Calculated properties

Formula & Symmetry & Case & Theory & Remark & Zero phonon line (hole capture at charge -1) [eV] & Relaxation energy (hole capture at charge -1) [eV] & Mean phonon energy (hole capture at charge -1) [meV] & Lower bound on the Huang Rhys factor (hole capture at charge -1) & Classical barrier to nonradiative capture (hole capture at charge -1) [eV] & Emission peak if radiative (hole capture at charge -1) [eV] \\
\hline
4H-SiC & P63mc & In on C's site, on the 2b site with 4 Si neighbours at a mean 1.88 Å & DD-RSH-CAM & this method missed its lab check on levels & 2.22 & 0.32 & 82 & 3.8 & 2.87 & 1.90 \\